Compound, Space group, Functional, Mean atomic volume [Å3/atom]
Fe2O(AsO4), P2/c, r2SCAN+U, 12.1